Calculated properties

Calculations on the (110) face of TiTaMoCo (F-43m) (6.5 Å thick) with r2SCAN yield a mean NN distance of 2.598 angstrom, a vertical distance between the film's topmost and bottommost nuclei of 4.336 angstrom and a minimum distance between any two atoms of 2.518 angstrom.
With TASK, we obtain for Cs2TlVSe4 (I-42m) a theoretical maximum bandgap in the neighbourhood of the Fermi energy of 2.236 eV and a theoretical ε(lowest unoccupied) − ε(highest occupied) of 2.236 eV.
With r2SCAN, we obtain for a Co-for-Mn substitution (site 2 of 2) in alpha-MnMoO4 (on 1 of 4 sublattice sites) (remark: not the ground state) a cell parameter a of 10.36 angstrom, a b of 9.451 angstrom, a c-axis lattice parameter of 7.114 angstrom, a ⟨dNN⟩ (dopant site, 6-fold coordination) of 2.097 angstrom and a relative change in mean atomic volume of -1.707 %.
With HSE06, we obtain for a neutral Ti-on-Mo antisite defect (8-fold site) in TiTaMo2 (P4mm) (32-site supercell, all Δμ = 0 relative to the elemental phases) (remark: doubtful: it includes the strain energy of another functional's geometry) a defect formation energy of 0.24 eV.
Calculations on the (100) face of ScRuCoP2 (I-4m2) (7.6 Å thick) with MS0 (remark: doubtful: it includes the strain energy of another functional's geometry) yield a surface energy of 2.00 J m⁻².
With PBEsol, we obtain for Ba3Zn11 (Immm) a bulk modulus K of 46 GPa.
Calculations on a Mn-for-Ag substitution (3-fold site) in Ag5Bi2O6 (P-31m) (on 1 of 15 sublattice sites) with PBEsol+DMFT yield a maximum long-time d-shell magnetic moment in the paramagnetic phase of 3.064 Bohr magnetons and a largest instantaneous d-electron local moment of 3.302 Bohr magnetons.
Calculations on a Co-for-Ni substitution in MoNiCu2 (P4mm) (on 1 of 8 sublattice sites) with PET-OMat-S (machine-learned potential) yield an energy of substitution of 0.34 eV.